According to r2SCAN meta-GGA, Ir2Sn4GeSi (P21) has a magnetization M of 0.00 μB per atom.